First-principles data

TiPt₂Si (Pnma, No. 62) by DFT-r2SCAN → net magnetization 0.00 μB per atom
ScLa₃O₆ (R3̄, No. 148) by DFT-r2SCAN → net magnetization 0.00 μB per atom
K7Au3O2 (I4/mmm) by DFT-r2SCAN → net magnetization 0.00 μB per atom
IrZrGe (Pnma, No. 62) by DFT-r2SCAN → net magnetization 0.00 μB per atom
ScCuS₂ (P3m1, No. 156) by DFT-PBEsol → net magnetization 0.00 μB per atom
InPd₃Zr₈ (P4/mmm, No. 123) by DFT-r2SCAN → net magnetization 0.00 μB per atom
Li5Cu7 (C2/m) by DFT-r2SCAN → net magnetization 0.00 μB per atom
CoSmC₂ (Cc, No. 9) by r2SCAN+rVV10 (remark: 4f moments left out; the magnetic order is undecided) → net magnetization 0.00 μB per atom
CoZrPa (P4/mbm, No. 127) by DFT-r2SCAN → net magnetization 0.00 μB per atom
K3Se5 (P1) by r2SCAN+rVV10 → net magnetization 0.00 μB per atom
Sc5As4Te (P63/mmc) by r2SCAN+rVV10 → net magnetization 0.00 μB per atom
BiKGeS₄ (P2₁/c, No. 14) by DFT-r2SCAN → net magnetization 0.00 μB per atom
Ni₉Zn₂O₁₃ (C2/m, No. 12) by DFT-r2SCAN (remark: the magnetic order is undecided) → net magnetization 0.00 μB per atom
Lu₂SI₂ (R3̄m, No. 166) by DFT-r2SCAN → net magnetization 0.00 μB per atom
Ti₃Zr₂Pb₄BaO₁₅ (Pm, No. 6) by DFT-HSE06 → net magnetization 0.00 μB per atom
BiAgRb₂Cl₆ (Fm3̄m, No. 225) by optB86b-vdW → net magnetization 0.00 μB per atom